beta-titanium trichloride | rev-vdW-DF2 (remark: has imaginary modes; open d shells are described poorly without a U) | nearest-neighbour Cl-Cl distance: 3.371 Å | nearest Cl–Ti separation: 2.405 Å | nearest-neighbour Ti-Ti distance: 2.826 Å
alpha-tungsten hexachloride | rev-vdW-DF2 (remark: has imaginary modes) | nearest-neighbour Cl-Cl distance: 3.258 Å | nearest Cl–W separation: 2.304 Å